Calculated properties

post-reaction complex of the gas-phase protolysis InFI2 + HI → InI3 + HF, singlet
functional: PBE0-D3(BJ)//ωB97X-D3(BJ)
remark: not checked against measurements
H(298 K) − ΣH(free reactants, 298 K): -115.8 kJ/mol

α-Al2O3, Ga–C complex (Ga(Al)–C(Al)), in its lowest form at each charge
functional: DD-r2SCAN
remark: not checked against measurements
lowest eigenvalue of the elastic dipole tensor in charge state +1, with the Fermi level at the VBM (positive for lattice expansion): 0.9 eV
intermediate principal value of the elastic dipole tensor (positive = expansive) for charge state +1, Fermi level at the VBM: 1.6 eV
largest elastic dipole eigenvalue at charge +1, Fermi energy at the valence-band maximum (positive if the lattice expands): 20.0 eV

Ni(dmap)2 adsorbed on Ni/Si-terminated NiSi(111) precovered with 10.4 O per nm², 1.54 nm² cell, dmap: 1-dimethylamino-2-propoxide
functional: optB88-vdW//rev-vdW-DF2
remark: the same calculation in rev-vdW-DF2 missed its lab check on clean surfaces; the surface itself rearranges; the layer rearranges into a lower form than its reference; an adsorbed state may be short-lived; the layer has a lower arrangement that the search missed; may include a further rebuilding of the surface; the clean surface was searched harder than the layer; it binds differently on the clean surface
coverage-induced change in adsorption energy from the clean surface (positive if weaker): 1.21 eV

solid C9H27Ge3P (SMILES [CH3][Ge]([CH3])([CH3])[P]([Ge]([CH3])([CH3])[CH3])[Ge]([CH3])([CH3])[CH3]), molecular crystal, space group P21/c, 4 formula units per primitive cell, hypothetical packing copied from the Si analogue
functional: rev-vdW-DF2
remark: this method missed its lab check on differences between like compounds; melting and decomposition are ignored; this functional's sublimation energies depend on the pseudopotentials
log₁₀(P_sat/Pa) at 0 °C: -1.0
log₁₀(P_sat/Pa) at 25 °C: 0.4
log₁₀(P_sat/Pa) at 50 °C: 1.6
log₁₀(P_sat/Pa) at 100 °C: 3.5
sublimation point at 1 Torr: 335 K

interstitial Sr atom in porous organosilicate glass (SiCOH) with two methyls per three Si atoms, charge 0, mean over cells' lowest sites
functional: r2SCAN+rVV10 on r2SCAN geometries
remark: not checked against measurements; the glass is a bond-switching model
E_sol vs. bulk Sr: 0.00 eV
E_sol (ref. free Sr atom): -1.97 eV

zincblende GaSb (No. 216), vacancy–Si complex (V(Sb)–Si(Sb)), charge 0, atom: Ga with 1 Si at 2.39 Å and 2 Sb at 2.64 Å, 2.4 Å from the defect
functional: r2SCAN ΔSCF
remark: such values missed their lab check, which had only other elements; one k-point can split like atoms by about 0.3 eV; less sure, as charge may have moved towards the hole
ΔBE(Ga 2p) vs. defect-free bulk: 0.23 eV
ΔE_B(Ga 2p) due to final-state effects (vs. the pristine host): -0.03 eV

4H-SiC (No. 186), N–N complex (N(C)–N(C)), in its lowest form at each charge
functional: r2SCAN meta-GGA
remark: the pair may not be bound; not checked against measurements
(2+/+) double donor level above the valence band: 2.34 eV
dε(+2/+1)/dP, referenced to the VBM: 5 meV/GPa
d(E_C − E_T)/dp, +2/+1 level: -2 meV/GPa

(0001)-oriented GaN whose top Ga sites are 75% NH2-covered and otherwise NH3-covered, etch step *Ga + *NH2 + HF(g) + H2O(g) → *Ga-F + H2O(g) + NH3(g) (HF turning NH2 into NH3, with H2O as the proton's relay), 1.05 nm² cell
functional: transition-state theory on rev-vdW-DF2//r2SCAN+rVV10
remark: not checked against measurements; the polar slab has an unscreened field
log10 of the rate constant (s⁻¹) from an intermediate at 25 °C: -12.2
log10 of the rate constant (s⁻¹) from an intermediate at 250 °C: -1.2
log10 of the rate constant (s⁻¹) from an intermediate at 600 °C: 4.7

alpha-quartz SiO2 (P3221), Ga on Si's site next to Zr on Si's site, net spin 2 μB at charge +1 and 1 μB at charge 0, in a metastable form at charge 0
functional: HSE06 hybrid DFT
remark: it has rearranged away from the named sites; the same atoms are lower as another defect; the carrier changes its orbital on the way; one vibration describes it poorly; from an extrapolated curve; such barriers missed their lab check, and real ones can be far lower
classical barrier for hole capture at charge state 0 (configuration-coordinate diagram): 1.35 eV
non-radiative hole-capture barrier by Marcus theory, starting from charge state 0: 0.39 eV

nitrogen vacancy (V_N) in the vicinity of the Al2SiO5/GaN(0001) interface, 6.2 Å into the GaN from interface 2, the N face, (000-1), of GaN against Al2SiO5, total charge +1, reaction: the N vacancy + H2 → 2 H on its cations
functional: r2SCAN meta-GGA
remark: one path at one site in one model; the H2 is bound to the site; the start was held apart, and is no minimum; not checked against measurements
energy change of the reaction (products minus reactants): -1.97 eV

rutile TiO2 (P42/mnm), Pd on Ti's site, charge +1, spin 1/2, about C1 symmetry, nucleus: O with 1 Pd at 1.94 Å and 2 Ti at 2.16 to 2.19 Å, with the most spin
functional: DD-PBE0 on HSE06 geometries
remark: a lower, rearranged state exists
¹⁷O isotropic hyperfine coupling constant: -38.0 MHz
axial component of the ¹⁷O hyperfine tensor, (A∥ − A_iso)/2: -106 MHz
nuclear quadrupole coupling constant of ¹⁷O: -8.08 MHz
Voronoi spin population of the atom: 0.709 electrons

baddeleyite (ZrO2), Pt dopant on a Zr site, charge +1, spin 1/2, about C1 symmetry, nucleus: Zr with 7 O at 2.04 to 2.34 Å, 2.34 Å from the atom with the most spin
functional: DD-PBE0 on HSE06 geometries
remark: not checked against measurements
C_Q(⁹¹Zr): -41.1 MHz

zinc-blende InP (F-43m), Mg on In's site next to P on In's site, charge 0, spin 1/2, about C1 symmetry, nucleus: P with 1 P at 2.27 Å and 3 In at 2.61 to 2.65 Å, 4.05 Å from the atom with the most spin
functional: r2SCAN on HSE06 geometries
remark: the isotropic part lacks core polarization
³¹P Fermi contact hyperfine constant: 126 MHz
³¹P anisotropic hyperfine coupling constant b (A∥ = a + 2b): 20.4 MHz

amorphous SiO2 capped with amorphous Al2O3, O vacancy with added 2 H (charge +2; 1.8 Å into the amorphous Al2O3 from the interface; nearest its centre are O at 1.3 Å, H at 1.3 Å and Al at 1.9 Å) in a stack
functional: PBEsol on HSE06 geometries
remark: atoms' shifts narrowly missed their lab check; one small model of the interface; includes a wider rearrangement of the stack
initial-state shift in the 2p binding energy of one aluminum atom caused by the defect centered 4.7 Å away: 0.65 eV

As-doped HfS2 (P3̅m1), 5.56% As_S, 1.7×10²¹ cm⁻³, bulk layered crystal, periodic array of neutral dopants, at the undoped r2SCAN+rVV10 lattice, no spin-orbit coupling
functional: TASK on r2SCAN+rVV10 geometries
remark: not checked against measurements; its carriers are neither clearly free nor bound
spin magnetic moment per dopant atom: 0.86 μB
local spin moment m_As: 0.25 μB
moment carried by the atoms neighbouring arsenic: 0.05 μB

O vacancy with added NH near the interface of SiO2 on Si(001) (model 2), 5.2 Å into the amorphous SiO2 from interface 1
functional: r2SCAN meta-GGA
remark: one site in one model; shallow levels aren't counted
stable charge q for E_V ≤ E_F ≤ E_C of Si: 0.00 e

the aqueous cleavage of the Si-O bond of Si(OH)3-OSi(NH2)3 (a cluster model of silicon oxynitride) by HF2⁻, 3 further explicit waters, etchant at 1 mol/L, associative path
functional: PBE0-D3(BJ)/SMD//B3LYP-D4
remark: this method missed its lab check; the change with temperature is unreliable
common logarithm of the transition-state theory (TST) rate per bond per second in 1 molar etchant at 80 °C: 5.3

cubic BAs (F-43m), Cr migration by the interstitial mechanism, path: the lowest for long-range travel, charge +1
functional: r2SCAN meta-GGA
remark: not checked against measurements
migration barrier at a hydrostatic volumetric strain of -1.5%: 1.766 eV
migration barrier at a hydrostatic volumetric strain of +1.5%: 1.634 eV
minimum hopping barrier among orientations at ε_biaxial = -2% in the (001) plane: 1.833 eV
minimum hopping barrier among orientations at ε_biaxial = +2% in the (001) plane: 1.562 eV
minimum hopping barrier among orientations at ε = -1% under uniaxial stress σ ∥ [110]: 1.692 eV
minimum hopping barrier among orientations at ε = +1% under uniaxial stress σ ∥ [110]: 1.629 eV

the reaction AlH2(acac)* → AlH(acac)* + H* on Mo(110), acac: acetylacetonate
functional: RPBE//rev-vdW-DF2
forward activation barrier from the adsorbed reactant: 0.08 eV
apparent activation energy relative to the gas-phase reactant: -1.36 eV

ordered Hf0.5Zr0.5O2 (No. 7), vacancy–Si complex (V(O)–Si(Hf)), polar orthorhombic phase, Hf and Zr in alternate (001) planes, charge -1, spin 1/2, on the O site with 2 Hf and 1 Zr at a mean 2.11 Å, about C1 symmetry, nucleus: Zr with 7 O at 2.09 to 2.29 Å, 3.12 Å from the atom with the most spin
functional: HSE06 hybrid DFT
remark: the isotropic part lacks core polarization
axial hyperfine parameter b of ⁹¹Zr (defined by A∥ = a + 2b): -3.93 MHz

the reaction cyclo[C(CH3)(SiH)CHCHCHCH]* → (MeCp)* + SiH* on Si-terminated ZrSi2(021) (axes c < a < b)
functional: r2SCAN+rVV10//rev-vdW-DF2
remark: the same calculation in rev-vdW-DF2 missed its lab check
forward activation barrier from the adsorbed reactant: 0.39 eV

(111) surface of germanium with every outermost atom terminated by a single hydrogen atom, etch step (*Ge)SiH2F → *GeF + SiH2(g) (SiH2 leaving), 1.25 nm² cell
functional: rev-vdW-DF2//r2SCAN+rVV10
remark: r2SCAN+rVV10 missed its lab check on desorption; other bonds change too
ΔE_rxn (to separated products): 3.54 eV

bixbyite In2O3, interstitial Cu atom, in the growth that favours it most, with chemical potentials relative to the elements of 0 eV for Cu
functional: r2SCAN with HSE06 band edges
remark: a lower state may be missing; an unsure finite-size correction; not checked against measurements
E_f(q = +3, E_F = E_VBM): -2.12 eV

amorphous 4:1:1 indium-gallium-zinc oxide, O atom (neighbours Ga at 1.95 Å (which has 5 O), In at 2.14 Å (5 O), In at 2.16 Å (6 O), In at 2.20 Å (6 O)), defect-free, quenched sample 5
functional: HSE06 ΔSCF on r2SCAN geometries
remark: not checked against measurements; a learned potential made the glass
O 1s core-level binding energy shift relative to the O average in the defect-free film: 0.07 eV

gas-phase abstraction Co(EtCp)2 + H → Co(cyclo[C(CHCH3)CHCHCHCH])(EtCp) + H2
functional: ωB97X-D3(BJ)
q_Hirshfeld(Co) in product 1: 0.22 e
distance between the two newly bonded H atoms in the second product: 0.76 angstrom
Mayer bond order of the new H-H bond in the second product: 1.00

abstraction reaction WOF4 + GeH3 → WOF3 + GeH3F in the gas phase
functional: PW6B95-D3(BJ)//ωB97X-D3(BJ)
remark: the same calculation in ωB97M-V missed its lab check on activation energies; the saddle lies below the separated products; strong spin-orbit coupling is left out
activation enthalpy ΔH‡ at 298 K for the doublet pathway from isolated reactants: 0.7 kJ/mol

F at the Σ7 (0001) twist grain boundary in hcp Ru, substituting for Ru, 2.26 solute atoms per nm²
functional: r2SCAN meta-GGA
remark: the solute changed the boundary's structure
shortest F-Ru contact: 2.09 angstrom
Bader charge on the fluorine solute: -0.72 e
increase in normal expansion over the pure, solute-free grain boundary: -0.01 angstrom

Ni2Al3 (No. 164), Ag impurity, rich limits set by the pure elements or spontaneous vacancies, ignoring other compounds
functional: PBEsol on r2SCAN geometries
remark: the same calculation in r2SCAN missed its lab check; this route is in doubt
equilibrium E_a for Ni-vacancy-assisted diffusion from the ground-state site, Ni-rich: 5.72 eV
Ni-rich equilibrium activation enthalpy of diffusion via V_Al, with its most stable site as the zero of energy: 2.75 eV
Al-rich equilibrium activation enthalpy of diffusion via V_Ni, with its most stable site as the zero of energy: 3.12 eV
equilibrium E_a for Al-vacancy-assisted diffusion from the ground-state site, Al-rich: 5.32 eV

gaseous Mg(NH2)(NHtBu), name: amido(tert-butylamido)magnesium
functional: r2SCAN-D4//ωB97X-D3(BJ)
remark: not checked against measurements
ionization energy without geometry relaxation: 7.31 eV
adiabatic ionisation energy: 7.14 eV
adiabatic EA: 0.39 eV
negative-ion vertical detachment energy: 0.96 eV

Hf on N's site in free-standing monolayer h-BN
functional: HSE06 hybrid DFT
remark: the same atoms are lower as another defect; depends on the cell's size; not checked against measurements
formation energy when neutral (from hcp Hf and N2 gas): 10.64 eV

metathesis reaction SiH2ClCH3 + SiH4 → SiH3Cl + SiH3CH3 in the gas phase
functional: ωB97X-D3(BJ)
r(Si–H) for the bond formed in the first product: 1.48 angstrom
Mayer bond index for the Si-H bond formed in the first product: 0.95
q_Hirshfeld(Si) in product 1: 0.34 e
length of the newly formed Si–C bond in the second product: 1.87 angstrom
Mayer bond order of the second product's new silicon–carbon bond: 1.10
Hirshfeld charge of the silicon atom in the second product: 0.31 e

rutile SnO2 (No. 136), Sb–Al complex (Sb(Sn)–Al(Sn)), charge +1, spin 1/2, about C1 symmetry, nucleus: Sn with 6 O at 2.03 to 2.22 Å, 2.22 Å from the atom with the most spin, the higher in isotropic coupling's size of 2 such
functional: HSE06 hybrid DFT
remark: the isotropic part lacks core polarization
¹¹⁹Sn isotropic hyperfine parameter: 108 MHz
anisotropic ¹¹⁹Sn hyperfine coupling constant b (A∥ = a + 2b): 6.32 MHz